DFT results

Zn4SSeTe2 (Pm) by HSE06@PBE => theoretical band gap E_g 1.24 eV
potassium nickel zirconium fluoride (KNiZrF7) (Cmcm) by r²SCAN => largest on-site spin moment 1.790 μ_B
C15 CaAl2 by r²SCAN => D_calc 2.458 g/cc, average nearest-neighbor distance 2.984 Å, cell length a 7.980 Å, shortest interatomic distance involving Al 2.821 Å [experiment: density 2.405 g/cm³ (X-ray density), a = 8.02 Å (C15 Laves)]
Mg2AsI (R3m) by PET-MAD-S 1.6 (machine-learned potential) => V/N 32.0 Å3/atom
BaPbOS (R3m) by revTPSS => theoretical band gap E_g 1.95 eV
chalcopyrite CuInSe2 (I-42d), +3% biaxial strain in the (001) plane, other dimensions held by GGA-PBEsol => average nearest-neighbor distance 2.503 Å, minimum distance from In to its nearest neighbors 2.665 Å, d_max from In to its first coordination shell 2.665 Å
bismuth scandium oxide (BiScO3) (R3c), -1.5% biaxial strain in the (0001) plane, other dimensions held by GGA-PBEsol => electron effective mass 0.74 m_e
BSbO4 (I4_1/amd) by LDA => Debye temperature Θ_D from the average sound velocity 697.8 K
gadolinium gallium oxide (GdGa3O6) (Cm), +1.2% biaxial strain in the (001) plane by GGA-PBE => largest on-site spin moment 6.764 μ_B, strain energy per atom 2.419 meV/atom, mean in-plane stress (negative in compression) 2.815 GPa
BNO4 (I-4) by WC => E_f -0.82 eV per atom
vanadium niobium carbide (VNbC2) (P-6) by r2SCAN+rVV10 => density of electronic states g(E) within roughly 0.4 eV on either side of the Fermi level 0.434 states/eV per atom
tantalum niobium germanide (Ta2NbGe6) (C222) by GGA-PBEsol => V/N 15.8 Å3/atom
KAg2BN2 (I4/mmm) by LDA => V/N 14.0 Å3/atom
strontium oxide (SrO2) (I4_1/amd) by MACE-MPA-0 (machine-learned potential) => E_f -1.37 eV per atom [experiment: SrO2 (I4/mmm): formation enthalpy -153.6 kcal/mol (298 K)]
niobium tungsten chromium silicide (NbWCrSi6) (I4mm) by GGA-PBE => theoretical band gap E_g 0.00 eV
AgBi3 (Pm-3m) by r²SCAN => theoretical band gap E_g 0.00 eV